DFT results

Compound & Symmetry & Theory & Remark & Result \\
\hline
Tl in Cu at 425 °C and +1.4 GPa & - & PBEsol & positive pressure is hydrostatic tension & solute-vacancy binding energy 0.397 eV; exchange barrier 0.290 eV \\
Li₂PtAs & F4̄3m, cubic & r2SCAN+rVV10 & - & net magnetic moment 0.00 μB/atom \\